cubic NiGe (P2_13, cubic) / DFT-PBEsol (remark: doubtful) / λ: 0.182 / electronic mean free path at T = 300 K: 7.595 nm